Computed values

Within r2SCAN, BiTi₈O₇ (Cmmm) is found to have a states at Fermi level with spin-orbit coupling of 0.45 per eV per atom.
Within r2SCAN+rVV10, hexagonal Ge2Sb2Te5 (P-3m1) is found to have a states at Fermi level with spin-orbit coupling of 0.002 per eV per atom.